Computed values

Formula & Space group & Case & Functional & Result & measured \\
\hline
AgCd2AlTe4 & I-42m & at 4.5 GPa & DFT-r2SCAN & cell parameter a 6.295 angstrom; cell parameter along the c axis 12.22 angstrom; mass density 5.968 g/cm^3; mean distance to the closest neighbouring atom 2.637 angstrom; shortest Te–neighbor distance in the first coordination shell 2.573 angstrom; longest Te bond length in the first coordination shell 2.754 angstrom & - \\
half-Heusler VCoGe & - & - & DFT-r2SCAN & cell parameter a 5.469 angstrom; mass density 7.412 g/cm^3; mean distance to the closest neighbouring atom 2.368 angstrom & - \\
Hf2 S4 Te2 Zr1 & P3m1, trigonal & under 2 GPa pressure & r2SCAN+D3(BJ) & cell parameter a 3.701 angstrom; cell parameter along the c axis 18.02 angstrom; mass density 6.462 g/cm^3; mean distance to the closest neighbouring atom 2.609 angstrom; shortest S–neighbor distance in the first coordination shell 2.512 angstrom; longest S bond length in the first coordination shell 2.554 angstrom & - \\
Au1 Cu1 & Pmmn, orthorhombic & - & DFT-r2SCAN & cell parameter a 2.814 angstrom; cell parameter along the c axis 6.042 angstrom; mass density 14.73 g/cm^3; mean distance to the closest neighbouring atom 2.605 angstrom & Au1 Cu1 (tetra-auricupride, P4/mmm): density = 15.03 g/cm³ \\
In3 Sb1 Te2 & C2/m, monoclinic & - & DFT-PBEsol & cell parameter a 7.483 angstrom; lattice parameter b 4.331 angstrom; cell parameter along the c axis 10.55 angstrom; mass density 7.010 g/cm^3; mean distance to the closest neighbouring atom 3.028 angstrom; average distance from Sb to its 6 nearest neighbors 2.987 angstrom & - \\
Li1 Rh1 Sn1 Zr1 & F$\bar{4}$3m, cubic & - & DFT-r2SCAN & cell parameter a 6.442 angstrom; mass density 7.945 g/cm^3; mean distance to the closest neighbouring atom 2.789 angstrom & - \\
C4 Ta3 Zr1 & I4/mmm, tetragonal & - & DFT-r2SCAN & cell parameter a 4.516 angstrom; cell parameter along the c axis 9.033 angstrom; mass density 12.30 g/cm^3; mean distance to the closest neighbouring atom 2.248 angstrom & - \\
Cu1 F6 Pt1 & R$\bar{3}$, rhombohedral & under uniaxial strain of -2% in the [0001] direction & DFT-r2SCAN & cell parameter a 4.996 angstrom; cell parameter along the c axis 13.48 angstrom; mass density 6.371 g/cm^3; mean distance to the closest neighbouring atom 1.956 angstrom; shortest Pt–neighbor distance in the first coordination shell 1.951 angstrom; longest Pt bond length in the first coordination shell 1.951 angstrom & - \\